baddeleyite-type HfO₂, substitutional Bi on the Hf site, charge -1, atom: Hf with 7 O at 1.99 to 2.25 Å, 3.9 Å from the defect
functional: r2SCAN ΔSCF
remark: such values missed their lab check, which had only other elements; the frozen core may make Hf's shifts 10 to 20% too large
Hf 4f XPS chemical shift relative to the defect-free host: -0.31 eV
Hf 4f BE shift due to initial-state effects, relative to the perfect lattice: -0.27 eV
final-state term of the Hf 4f CLS (referenced to the defect-free bulk): -0.04 eV

monoclinic HfO₂(001) slab supported on non-crystalline SiO₂, Hf atom (bonded to 8 O at 2.02 to 2.52 Å; 2.3 Å from the defect's centre; 1.1 Å into the monoclinic HfO2 from the interface) at an O vacancy (charge +2; 1.8 Å into the monoclinic HfO2 from the interface) in a stack
functional: r2SCAN ΔSCF on HSE06 geometries
remark: atoms' shifts narrowly missed their lab check; one small model of the interface; atoms move off their sites; the frozen core made Hf's shifts 21% too large in test molecules
Hf 4f chemical shift relative to the same atom in the absence of the defect: 1.28 eV

TiN(001)/m-HfO₂(010)/TiN(001) stack, Hf atom (bonded to 5 O at 1.95 to 2.41 Å and 1 N at 2.19 Å; 3.2 Å from the defect's centre; 2.3 Å into the monoclinic HfO2(010) from the electrode's outer plane) at an O vacancy (4.2 Å into the monoclinic HfO2(010) from the electrode's outer plane) in a stack
functional: LAK ΔSCF on r2SCAN geometries
remark: atoms' shifts narrowly missed their lab check; one small model of the interface; the stack has a lower, rebuilt form; atoms move off their sites; without the defect, a final state screened by an electron from the metal, up to 1 eV under the poorly screened one; a final state screened by an electron from the metal, up to 1 eV under the poorly screened one; the frozen core made Hf's shifts 21% too large in test molecules
Hf 4f chemical shift relative to the same atom in the absence of the defect: -0.16 eV

a-HfO₂/a-Al₂O₃ stack, Hf atom (bonded to 6 O at 1.92 to 2.23 Å; 3.0 Å from the defect's centre; 5.9 Å into the amorphous HfO2 from the interface) at interstitial H (charge +1; 4.7 Å into the amorphous HfO2 from the interface) in a stack
functional: PBEsol ΔSCF on HSE06 geometries
remark: atoms' shifts narrowly missed their lab check; one small model of the interface; the frozen core made Hf's shifts 21% too large in test molecules
Hf 4f chemical shift relative to the same atom in the absence of the defect: 0.14 eV
Hf 4f chemical shift due to initial-state effects, relative to the same atom in the defect-free system: 0.13 eV
Hf 4f ΔBE, final-state part (with defect minus without, same atom): 0.01 eV

Hf₀.₅Zr₀.₅O₂ (orthorhombic, (100) orientation) on SiO₂ (amorphous), Hf atom (bonded to 7 O at 2.09 to 2.21 Å and 1 H at 2.46 Å; bonded to the added H; 4.0 Å into the orthorhombic Hf0.5Zr0.5O2 from the interface) at interstitial H (charge -1; 3.4 Å into the orthorhombic Hf0.5Zr0.5O2 from the interface) in a stack
functional: r2SCAN ΔSCF on HSE06 geometries
remark: atoms' shifts narrowly missed their lab check; one small model of the interface; the alloy is an ordered stand-in; the frozen core made Hf's shifts 21% too large in test molecules
core-level Hf 4f binding-energy shift (relative to the mean line inside the orthorhombic Hf0.5Zr0.5O2 without the defect): -0.24 eV